First-principles data

[r2SCAN] Sn3AgY2 in #69: intensity reflection coefficient at 450 nm = 56 %, intensity reflection coefficient at 550 nm = 59 %, intensity reflection coefficient at 633 nm = 62 %, intensity reflection coefficient at 650 nm = 62 %